Simulation summary

At the DFT (PBEsol) level, the band of the bend of NH bonded to Hf and Si (mixed with the Si-N stretch of NH bonded to Hf and Si; Hf-N stretch of NH bonded to Hf and Si; one mode per cell) at the reacting site after the step N-H* + HfCl4 → N-HfCl3* + HCl on Si$_{3}$N$_{4}$ (amorphous, surface NH$_{2}$: 4.3 nm⁻², surface NH: 4.3 nm⁻²) (1.2 nm² supercell) (remark: not checked against measurements; one small patch, and a learned potential made the glass; the product may have lower forms; rough, from few k-points) shows an I$_{IR}$ per cell (in-plane, x + y) of 92 km/mol.

At the DFT (PBEsol) level, the band of the Hf-O stretch of OH bonded to Hf (mixed with the bend of OH bonded to Hf; the 2nd highest in wavenumber of 3 such; one mode per cell) at the reacting site before the step Hf-O-H* + TiCl4 → Hf-O-TiCl3* + HCl (earlier: HfCl4 binds at O-H and loses Cl as HCl, then H2O replaces the grafted group's Cl with OH, releasing HCl (three times)) on (101)-oriented alpha-cristobalite SiO$_{2}$ with 4.9 Q3 Si-OH surface sites per nm² (1.6 nm² supercell) (remark: not checked against measurements; less sure, as it couples to atoms that were held) shows an integrated IR absorption intensity per cell, polarised along the surface normal of 1.0 km/mol.

According to r2SCAN+rVV10, the band of the C-O stretch of O bonded to C and Ru (the higher in wavenumber of 2 such; one mode per cell) at the reacting site before the step W(CO)5* → W(CO)4* + CO* (earlier: W(CO)6 dissociates at its bond to CO) on clean Ru(0001) (1.0 nm² supercell) (remark: not checked against measurements) has an integrated IR absorption intensity per cell, polarised along the surface normal of 1.6 km/mol.

At the rev-vdW-DF2 level, the band of the O-H stretch of hydrogen-bonded OH bonded to In and Zn (one mode per cell) at the reacting site before the step O-H* + O-SiH2(NHtBu)* → (O)2SiH2* + tBuNH2 (earlier: SiH2(NHtBu)2 binds at O-H and loses NHtBu as tBuNH2) on amorphous InGaZnO4 with 6.9 OH per nm² (1.2 nm² cell) (remark: not checked against measurements; one small patch, and a learned potential made the glass) shows an integrated IR absorption intensity per cell, polarised along the surface normal of 7.9 km/mol.

At the DFT (PBEsol) level, the band of the bend of SiH bonded to three Si (2 modes per cell) at the reacting site before the step Si-H* + HfCl4 → Si-Cl* + HfHCl3 on H-passivated Si(100)-2×1 surface made up of H–Si–Si–H dimers (1.2 nm² supercell) (remark: not checked against measurements) shows an integrated IR absorption intensity per cell, polarised along the surface normal of 0.1 km/mol.